Calculated properties

Calculations on MoReS₂Te₂ in P6̄m2, #187 (at 6 GPa) with PBE+D3(BJ) yield a change in volume of -8.544 %.